DFT results

We ran r²SCAN on MgPtSn (P6$_{3}$mc, #186) and found that its volume is 20 Å³ per atom.